beta-FeB (Pnma), (001) surface, 7.9 Å film by r2SCAN (remark: doubtful) => work function Φ 4.61 eV; vs measured: FeB (Pnma): work function = 3.6 eV